First-principles data

We ran PBEsol on Sr6InAl (I4/mmm, tetragonal) (remark: without LO-TO splitting) and found that its top optical phonon is 163 cm⁻¹.
When Mg3La3Pd2In (P-62m) is calculated with SevenNet-l3i5 (machine-learned potential) (remark: without LO-TO splitting), the top optical phonon is 216 cm⁻¹.
When CrPt3 (P63/mmc) is calculated with MACE-MPA-0 (machine-learned potential) (remark: without LO-TO splitting), the top optical phonon is 202 cm⁻¹.
When CaRuGa2 (Pnma, orthorhombic) is calculated with PBEsol (remark: without LO-TO splitting), the top optical phonon is 266 cm⁻¹.
When BaMoFeP2 (I-4m2) is calculated with PBEsol (remark: without LO-TO splitting), the top optical phonon is 403 cm⁻¹.
We ran PET-MAD-S 1.6 (machine-learned potential) on PdAu8 (I4/mmm, tetragonal) (remark: without LO-TO splitting) and found that its top optical phonon is 138 cm⁻¹.
When Ba2PtPd (P21/m) is calculated with PBEsol (remark: without LO-TO splitting), the top optical phonon is 121 cm⁻¹.
When ScTiP (P4/nmm, tetragonal) is calculated with PET-OMAD-S (machine-learned potential) (remark: without LO-TO splitting), the top optical phonon is 355 cm⁻¹.